DFT results

* ring-C5 adsorbed on Mo(110), ring-C5: a ring of bare carbon atoms: RPBE//rev-vdW-DF2 (remark: the same calculation in rev-vdW-DF2 missed its lab check) formation energy (against CH4(g) and H2(g)) 8.53 eV